{"formula": "Si4CGe3", "sg": "Amm2, No. 38", "xc": "PBEsol", "unit cell dimension a [angstrom]": 3.714, "b-axis length [angstrom]": 7.473, "c-axis length [angstrom]": 10.53}